DFT results

ZrNiAl-type HfRuP, crystal structure from r2SCAN by r2SCAN + Boltzmann transport with a constant mean free path (remark: not checked against measurements) => transverse Lorentz-force magnetoresistance Δρ/ρ (mean over three axes, B × MFP = 100 T nm) 2.5 %, transverse Lorentz-force magnetoresistance Δρ/ρ (mean over three axes, B × MFP = 1000 T nm) 58 %, longitudinal orbital MR ratio [ρ(B) − ρ(0)]/ρ(0) at Bℓ = 100 T nm, three-axis mean 1.2 %, longitudinal orbital MR ratio [ρ(B) − ρ(0)]/ρ(0) at Bℓ = 1000 T nm, three-axis mean 25 %
Hf6PtAl2 (No. 189), crystal structure from r2SCAN by r2SCAN with spin–orbit coupling + Boltzmann transport with a constant mean free path (remark: not checked against measurements) => transverse Lorentz-force magnetoresistance Δρ/ρ (mean over three axes, B × MFP = 100 T nm) 0.98 %, transverse Lorentz-force magnetoresistance Δρ/ρ (mean over three axes, B × MFP = 1000 T nm) 31 %, longitudinal orbital MR ratio [ρ(B) − ρ(0)]/ρ(0) at Bℓ = 100 T nm, three-axis mean 0.58 %, longitudinal orbital MR ratio [ρ(B) − ρ(0)]/ρ(0) at Bℓ = 1000 T nm, three-axis mean 17 %